Relaxed structures from a DFT study of interstitial Cu near the interface of SiO2 on Si3N4

They can include metastable forms and reference structures, such as a clean host or a free molecule. Learned potentials proposed many of the starting structures, and made any amorphous part.

A periodic cell (CuH11N81O75Si97, charge +3), relaxed in HSE06:
265
Lattice="11.3 0 0 0 11.3 0 0.0291 0.0511 25.4063" pbc="T T T"
O 8.473 8.819 0.052
O 6.352 10.093 0.193
N 1.848 6.469 0.326
Si 6.927 8.579 0.296
Si 3.257 9.694 0.318
O 10.534 10.59 0.349
O 9.006 5.923 0.395
N 10.759 7.876 0.464
Si 9.632 2.119 0.694
O 5.018 5.898 0.806
N 4.244 8.335 0.855
N 1.71 9.257 0.892
O 11.074 2.863 0.966
Si 1.179 1.946 1.096
Si 6.128 4.758 1.054
N 3.801 11.105 1.121
N 8.304 2.989 1.228
Si 3.502 3.785 1.317
Si 5.522 10.851 1.308
Si 10.024 6.655 1.431
N 6.26 0.989 1.635
O 2.558 2.512 1.702
N 5.107 3.473 1.726
N 9.284 0.811 1.95
N 11.258 5.507 1.92
N 6.704 7.923 1.912
Si 10.643 11.062 1.907
Si 1.621 6.156 1.953
Si 7.762 1.526 2.07
N 0.629 0.889 2.323
N 2.744 4.933 2.317
N 7.146 5.216 2.38
Si 5.096 8.373 2.417
Si 1.353 9.18 2.582
Si 5.527 2.121 2.73
Si 8.043 3.831 2.705
N 5.233 10.016 2.841
N 11.014 9.731 2.89
Si 3.79 10.984 2.914
Si 7.442 6.808 2.989
N 9.198 6.983 2.999
H 10.31 9.009 2.978
N 1.548 7.531 3.06
N 7.116 2.511 3.388
Si 11.023 4.653 3.397
H 3.883 6.713 3.534
N 2.393 10.185 3.53
N 9.505 3.9 3.605
N 4.322 1.242 3.65
H 9.776 1.407 3.776
N 0.898 3.467 3.76
N 4.591 7.404 3.751
Si 0.733 1.758 3.888
Si 2.44 4.251 3.851
N 10.338 1.623 4.621
N 11.277 5.978 4.608
Si 9.773 6.685 4.631
N 2.542 5.685 4.701
Si 1.465 6.924 4.707
N 7.038 6.872 4.711
N 1.954 1.162 4.925
N 3.45 3.511 5.001
Si 3.544 1.851 5.118
Si 1.894 10.723 5.11
H 7.35 2.187 5.2
Si 9.31 3.221 5.19
Si 5.397 7.061 5.239
N 0.289 10.489 5.632
N 8.912 5.211 5.665
Si 10.221 0.315 5.81
N 8.033 2.412 5.927
N 9.323 7.679 5.948
Si 3.343 4.976 5.983
H 10.866 4.843 6.094
N 4.907 5.602 6.102
Si 7.973 6.575 6.149
N 1.909 7.723 6.169
N 3.083 10.139 6.234
N 8.887 10.649 6.251
N 9.959 4.431 6.38
N 5.175 8.231 6.524
H 5.541 10.63 6.459
N 4.184 1.518 6.676
Si 3.44 8.51 6.756
Si 9.304 9.074 6.915
Si 4.278 11.127 6.996
N 10.687 0.907 7.288
N 2.267 5.202 7.331
Si 0.343 10.699 7.371
Si 7.411 2.425 7.536
Si 5.795 5.211 7.531
N 7.041 6.469 7.528
N 6.047 3.495 7.634
Si 1.859 6.837 7.716
N 7.74 9.128 7.773
Si 7.959 10.876 7.776
N 6.757 0.837 7.931
Si 6.376 8.1 7.893
N 10.773 9.327 7.909
N 0.452 3.286 8.047
N 1.598 0.303 8.111
Si 4.615 2.538 8.086
Si 10.138 3.9 8.201
N 3.224 7.694 8.277
Si 0.486 1.596 8.363
N 8.885 2.772 8.43
Si 1.887 4.105 8.575
N 4.173 10.862 8.709
N 3.155 3.062 8.818
N 4.881 5.499 8.914
N 0.606 7.007 8.889
N 8.891 11.215 9.168
Si 5.617 0.383 9.262
Si 0.242 8.653 9.276
N 10.13 5.027 9.447
Si 2.546 11.027 9.423
Si 4.303 7.016 9.454
N 5.636 8.134 9.471
Si 9.385 1.527 9.565
N 5.026 1.882 9.691
H 5.235 4.973 9.707
N 1.665 9.597 9.822
N 11.08 1.427 9.927
H 9.266 5.075 9.972
N 1.623 4.828 10.113
Si 0.211 5.816 10.15
N 6.467 10.656 10.266
Si 3.496 2.332 10.405
N 2.355 1.035 10.65
Si 8.041 11.222 10.666
N 10.874 8.726 10.841
N 8.411 1.633 10.938
Si 5.87 9.151 10.856
N 3.789 6.52 11.012
H 8.754 7.107 10.983
Si 2.853 5.049 11.323
Si 0.605 0.927 11.36
Si 1.139 9.26 11.437
N 3.611 3.518 11.671
Si 9.923 7.596 11.729
N 11.119 6.302 11.773
O 7.065 8.786 11.911
N 4.463 9.184 11.888
N 0.901 10.728 12.227
N 8.688 10.826 12.215
Si 3.725 7.666 12.308
N 1.994 8.055 12.357
Si 9.043 1.244 12.475
N 10.752 1.659 12.564
O 2.147 5.443 12.733
O 5.549 4.773 12.918
Si 1.095 6.663 12.902
Si 7.434 9.985 12.998
N 6.071 11.093 12.995
Si 4.475 3.571 13.239
N 9.571 8.203 13.283
Si 4.603 10.262 13.298
O 5.339 2.259 13.54
H 10.174 8.982 13.522
O 3.238 11.119 13.456
O 7.978 1.718 13.619
N 4.609 7.084 13.734
Si 1.676 10.782 13.755
Si 6.461 1.188 13.923
Si 5.967 5.993 13.906
O 7.408 6.793 13.873
Si 0.072 1.924 14.126
O 1.088 3.161 14.237
O 0.786 6.934 14.475
Si 8.38 7.97 14.502
O 0.938 0.633 14.563
O 3.531 3.768 14.575
O 1.447 9.467 14.63
N 7.559 9.484 14.637
N 4.841 9.581 14.88
O 10.177 2.085 15.175
Si 4.484 7.957 15.231
O 6.154 5.198 15.313
O 6.368 0.572 15.433
Si 2.196 3.336 15.425
Si 1.483 8.071 15.428
Si 6.274 10.234 15.621
O 3.004 7.687 15.789
O 9.11 7.783 15.925
O 2.395 1.919 16.239
O 5.59 7.43 16.318
O 1.523 4.419 16.475
Si 6.305 6.008 16.703
Si 10.213 1.981 16.782
O 10.501 5.851 16.863
O 0.791 8.293 16.861
O 8.748 1.525 17.218
Si 9.279 6.837 17.224
O 6.162 10.016 17.234
O 0.084 0.994 17.267
O 7.801 6.154 17.312
Si 1.687 0.931 17.369
O 10.538 3.395 17.444
Si 0.183 4.686 17.39
O 1.969 10.608 17.478
O 5.472 5.161 17.758
Si 1.212 9.288 18.082
O 4.69 2.814 18.385
Si 7.969 1.812 18.588
O 7.28 3.276 18.602
O 9.628 7.572 18.647
Si 5.842 10.791 18.628
O 2.272 1.598 18.73
Si 5.806 3.934 18.734
O 11.101 9.738 18.746
O 4.386 0.177 18.771
O 6.842 0.718 18.777
O 0.55 5.034 18.918
Si 3.835 1.658 19.124
O 2.08 8.409 19.175
Si 9.978 8.887 19.539
O 9.027 1.566 19.785
O 8.577 9.632 19.817
O 6.04 9.842 19.941
O 5.725 4.63 20.191
O 3.837 6.588 20.222
Si 2.491 7.482 20.449
Si 0.731 4.964 20.503
O 3.922 2.122 20.677
O 1.807 3.795 20.803
O 1.313 6.434 20.912
Si 7.365 9.864 20.871
Si 4.832 5.628 21.081
O 10.616 8.782 21.056
Si 8.939 1.009 21.292
O 10.661 4.548 21.349
Si 3.148 3.249 21.511
O 7.651 11.334 21.553
O 10.224 0.1 21.676
O 2.85 8.463 21.711
O 3.97 4.57 21.982
O 5.787 6.53 22.013
O 7.275 8.715 22.032
O 8.948 2.418 22.136
Si 10.837 9.984 22.136
O 1.11 10.29 22.428
Si 10.065 3.535 22.479
O 2.72 2.465 22.854
Si 6.831 7.397 22.863
O 11.296 2.653 23.048
Si 2.187 9.211 22.955
O 8.111 6.45 23.264
O 10.134 9.46 23.513
Si 1.439 2.85 23.689
O 9.462 4.348 23.809
O 1.276 8.143 23.797
O 1.429 4.568 23.867
O 3.736 6.534 24.016
O 3.241 9.777 24.083
Si 8.338 5.366 24.437
N 6.189 7.742 24.44
Si 2.622 5.484 24.575
H 9.596 1.624 24.753
O 1.508 1.81 24.944
O 6.951 4.726 25.017
Si 4.76 7.154 25.147
Si 9.99 9.269 25.085
O 3.409 4.201 25.178
Cu 11.207 4.752 25.32
Si 1.112 7.994 25.378

A periodic cell (H11N81O75Si97), relaxed in r2SCAN:
264
Lattice="11.3 0 0 0 11.3 0 0.0291 0.0511 25.4063" pbc="T T T"
O 6.109 10.156 0.072
Si 6.799 8.663 0.23
Si 3.102 9.631 0.303
O 10.506 10.574 0.275
O 8.984 5.848 0.404
N 1.765 6.456 0.39
N 10.631 7.842 0.395
Si 9.581 2.247 0.737
O 4.966 5.935 0.811
N 4.135 8.354 0.807
N 1.584 9.226 0.881
Si 2.041 1.191 1.035
Si 6.112 4.811 1.086
N 3.466 11.219 1.085
N 8.151 3.015 1.228
O 10.831 3.127 1.248
Si 5.371 10.977 1.21
Si 3.484 3.821 1.399
Si 9.961 6.623 1.446
N 6.149 1.065 1.563
O 2.833 2.378 1.743
N 9.225 0.823 1.808
N 5.1 3.561 1.787
N 6.593 7.982 1.818
Si 10.627 11.105 1.838
Si 7.705 1.534 2.046
Si 1.502 6.131 2.035
N 0.782 0.778 2.122
N 11.178 5.564 2.065
N 2.609 4.88 2.359
N 7.116 5.276 2.406
Si 4.998 8.393 2.358
Si 1.261 9.156 2.605
Si 10.891 3.991 2.654
N 5.097 10.077 2.659
Si 5.478 2.166 2.753
Si 7.967 3.837 2.767
N 10.948 9.75 2.83
Si 7.396 6.917 2.942
N 9.13 7.162 2.891
H 10.218 9.065 3.004
Si 3.727 10.997 3.034
N 1.539 7.542 3.09
N 7.04 2.475 3.413
N 0.837 3.298 3.617
N 9.473 3.744 3.586
H 3.423 7.242 3.555
N 2.37 10.122 3.561
N 4.325 1.223 3.704
N 4.377 7.54 3.706
Si 0.761 1.59 3.761
Si 2.233 4.236 3.905
H 9.778 1.798 4.054
N 10.5 1.15 4.341
Si 9.72 6.778 4.541
N 6.783 7.29 4.537
N 2.383 5.674 4.747
Si 1.365 6.992 4.81
N 1.972 1.085 4.899
N 3.326 3.507 5.014
N 8.52 5.532 5.046
N 11.198 6.346 4.952
Si 3.5 1.861 5.158
H 7.486 2.449 5.174
Si 5.226 7.187 5.163
Si 1.911 10.667 5.162
Si 9.155 4.003 5.337
N 0.343 10.352 5.687
Si 10.308 0.277 5.755
N 9.115 7.851 5.792
N 8.149 2.718 5.91
Si 7.785 6.782 5.864
Si 3.293 4.992 5.957
N 4.864 5.648 6.02
H 10.906 5.05 6.223
N 3.153 10.16 6.247
N 2.029 7.741 6.25
N 8.934 10.691 6.283
H 5.615 10.7 6.418
N 10.316 4.254 6.521
N 5.141 8.274 6.563
N 4.204 1.552 6.703
Si 3.457 8.547 6.857
Si 9.268 9.074 6.893
Si 4.347 11.153 6.978
N 10.783 0.863 7.269
N 2.334 5.194 7.404
Si 5.817 5.263 7.426
N 7.037 6.526 7.369
Si 0.357 10.624 7.391
Si 7.537 2.506 7.502
N 6.114 3.541 7.62
Si 1.915 6.825 7.765
N 7.727 9.186 7.806
Si 8.022 10.915 7.768
N 6.843 0.893 7.917
Si 6.397 8.12 7.862
N 10.754 9.277 7.96
N 1.654 0.188 8.141
Si 4.73 2.565 8.104
Si 10.332 3.814 8.138
N 0.654 3.152 8.242
Si 0.57 1.495 8.387
N 3.255 7.708 8.385
N 8.994 2.744 8.463
Si 2.006 4.068 8.636
N 4.266 10.854 8.704
N 3.318 3.097 8.897
N 4.964 5.526 8.87
N 0.658 6.976 8.953
Si 5.716 0.386 9.247
N 8.93 11.213 9.194
Si 0.26 8.612 9.303
Si 2.631 10.967 9.433
N 10.278 4.886 9.49
Si 4.372 7 9.476
N 5.699 8.123 9.487
Si 9.444 1.52 9.591
H 5.352 4.962 9.618
N 5.15 1.873 9.727
N 1.718 9.557 9.871
N 11.13 1.299 9.963
H 9.396 4.884 9.982
N 1.738 4.821 10.175
Si 0.285 5.747 10.179
N 6.52 10.66 10.308
Si 3.609 2.296 10.427
N 2.454 0.99 10.668
Si 8.104 11.209 10.681
Si 5.927 9.141 10.848
N 10.924 8.692 10.897
N 8.477 1.619 10.99
H 8.818 7.047 11.035
N 3.911 6.478 11.06
Si 0.686 0.874 11.367
Si 2.954 5.014 11.364
Si 1.198 9.218 11.467
N 3.691 3.466 11.734
N 11.19 6.247 11.822
Si 9.997 7.537 11.761
O 7.099 8.755 11.943
N 4.518 9.171 11.916
N 8.748 10.787 12.243
Si 3.796 7.64 12.324
N 0.974 10.685 12.278
N 2.064 8.014 12.401
Si 9.116 1.202 12.501
N 10.823 1.616 12.602
O 2.252 5.409 12.791
Si 1.172 6.61 12.927
O 5.627 4.733 12.952
Si 7.487 9.955 13.012
N 6.128 11.07 13.049
Si 4.546 3.532 13.277
N 9.641 8.154 13.323
Si 4.651 10.243 13.318
H 10.218 8.966 13.526
O 3.297 11.118 13.528
O 5.427 2.239 13.624
O 8.069 1.66 13.687
N 4.677 7.054 13.771
Si 1.731 10.746 13.8
Si 6.027 5.96 13.927
O 7.477 6.747 13.906
Si 6.542 1.152 13.975
Si 0.146 1.888 14.147
O 1.206 3.096 14.239
O 0.854 6.876 14.511
Si 8.442 7.935 14.524
O 0.963 0.574 14.631
O 3.623 3.735 14.648
O 1.529 9.428 14.688
N 7.615 9.447 14.663
N 4.885 9.549 14.909
O 10.274 2.144 15.214
O 6.206 5.158 15.34
Si 4.541 7.923 15.259
O 6.433 0.533 15.491
Si 2.274 3.281 15.457
Si 1.546 8.015 15.456
Si 6.324 10.191 15.64
O 3.067 7.638 15.844
O 9.144 7.732 15.966
O 2.451 1.857 16.279
O 5.647 7.398 16.357
O 1.564 4.346 16.513
Si 6.339 5.962 16.732
Si 10.261 1.953 16.811
O 10.526 5.756 16.86
O 0.825 8.216 16.884
O 8.77 1.511 17.183
Si 9.318 6.757 17.239
O 0.104 0.92 17.276
O 7.837 6.077 17.349
O 6.188 9.957 17.254
Si 1.711 0.866 17.391
Si 0.231 4.629 17.439
O 1.993 10.54 17.509
O 10.603 3.323 17.562
O 5.474 5.123 17.773
Si 1.227 9.218 18.107
O 4.672 2.781 18.431
Si 7.981 1.777 18.557
O 7.278 3.239 18.577
Si 5.847 10.756 18.627
O 6.845 0.69 18.744
O 9.677 7.478 18.662
O 11.103 9.678 18.743
O 4.389 0.143 18.774
O 2.261 1.539 18.766
Si 5.804 3.895 18.754
O 0.591 5.04 18.951
Si 3.825 1.614 19.173
O 2.082 8.342 19.211
Si 9.986 8.814 19.539
O 9.047 1.516 19.739
O 8.57 9.553 19.777
O 6.038 9.812 19.94
O 5.752 4.584 20.21
O 3.828 6.504 20.241
Si 2.495 7.413 20.495
Si 0.745 4.907 20.551
O 3.91 2.042 20.733
O 1.843 3.744 20.79
Si 7.376 9.812 20.858
O 1.315 6.382 20.976
O 10.608 8.69 21.048
Si 4.836 5.559 21.116
Si 8.972 0.96 21.254
O 10.678 4.466 21.361
O 7.671 11.292 21.507
Si 3.135 3.181 21.579
O 10.246 11.32 21.578
O 2.869 8.408 21.737
O 4.003 4.484 22.011
O 5.787 6.49 22.012
O 7.267 8.678 22.013
O 8.989 2.34 22.104
Si 10.815 9.912 22.122
O 1.091 10.22 22.376
Si 10.065 3.483 22.538
O 2.673 2.418 22.912
Si 6.805 7.378 22.887
Si 2.144 9.148 22.961
O 11.293 2.608 23.128
O 8.097 6.488 23.316
O 10.076 9.422 23.471
O 9.313 4.291 23.73
Si 1.421 2.867 23.806
O 1.419 4.547 23.846
O 1.235 8.092 23.796
O 3.632 6.497 24.024
O 3.155 9.804 24.074
N 6.072 7.785 24.388
Si 8.317 5.342 24.459
Si 2.506 5.462 24.651
H 9.766 1.838 24.776
O 1.528 1.788 25.032
O 6.873 4.786 25.004
Si 4.671 7.143 25.122
Si 9.906 9.267 25.066
O 3.341 4.198 25.248
Si 0.992 7.93 25.384
O 8.358 9.022 25.354
